DFT results

At the r2SCAN+D3(BJ) level, 1T-NbTe2 shows a lowest q = 0 optical phonon frequency ν_opt (minus sign if imaginary) of 112.2 cm-1.

At the PET-OMAD-S (machine-learned potential) level, W3Ru5 (space group P-6m2) shows a Hill shear modulus of 119.1 GPa, an isotropic Young's modulus in the Voigt–Reuss–Hill (VRH) scheme of 318.9 GPa, a C11 of 480.8 GPa, a C12 of 293.3 GPa, a C13 of 208.2 GPa and a C33 of 593.0 GPa.

According to GGA-PBEsol, Al4NbRhTi2 (space group Pmmm) has a ΔEf of -0.52 eV per atom.

At the GGA-PBEsol level, CoNbPd (space group Imm2) shows a transverse sound velocity vt of the polycrystalline aggregate of 2.364 km/s and a ΘD (elastic) of 328.6 K.

At the r²SCAN level, monoclinic wolframite NbO4Sc (+3% equibiaxial strain in (001)) shows a longest center-to-vertex distance in the Sc coordination polyhedron of 2.276 angstrom and a lattice strain perpendicular to the (001) planes of -2.527 %.

At the GGA-PBEsol level, Ge3C (space group P-3m1) shows a density of states within about 0.2 eV of the Fermi energy of 0.127 states/eV per atom, a Hill shear modulus of 47.69 GPa, an isotropic Young's modulus in the Voigt–Reuss–Hill (VRH) scheme of 119.5 GPa, a C11 of 127.2 GPa, a C12 of 49.79 GPa and a C13 of 39.60 GPa.

At the vdW-DF3-opt1 level, ReS3SeSn (space group P3m1) shows a ΔEf of -0.24 eV per atom.

According to HSE, AcAgOSe (space group P4/nmm) (+0.5% biaxial strain in the (110) plane) has a calculated band gap Eg of 1.95 eV.

As measured, unstrained AgGaS2 (I-42d) has a band gap of 2.7 eV. According to HSE, tetragonal AgGaS2 (under uniaxial strain of +2.4% in the [110] direction, other dimensions fixed) has a calculated band gap Eg of 2.18 eV.

According to HSE, Ni2YZn (space group R-3m) has a C13 of 54.47 GPa, a C33 of 124.0 GPa, a C44 of 29.49 GPa, a ν_VRH of 0.321, a longitudinal sound velocity vl (polycrystalline) of 4.557 km/s and a transverse sound velocity vt of the polycrystalline aggregate of 2.342 km/s.

At the TM level, Mo2Ru4AgAl (space group R-3m) shows a volume per atom of 14.4 Å3/atom.

According to HSE, O4Ra3S2Sr3 (space group P-1) has a calculated band gap Eg of 3.28 eV.

According to GGA-PBEsol, PdAg5 (space group Cmmm) (+2.4% biaxial strain in the (100) plane) (remark: without LO-TO splitting) has a maximum zone-center phonon frequency (no LO-TO splitting) of 178 cm-1.

At the RPA@r2SCAN level, MoW3 (space group Immm) shows a ΔEf of 0.00 eV per atom.

According to SevenNet-0 (machine-learned potential), K2Cd2OSe2 (space group C2/m) (+1.5% biaxial strain in the (010) plane) has a lowest q = 0 optical phonon frequency ν_opt (minus sign if imaginary) of 57.31 cm-1.

At the AM05 level, Zn3S2Se (space group Pmn21) (remark: doubtful: it includes the strain energy of another functional's geometry) shows a ΔEf of -0.72 eV per atom.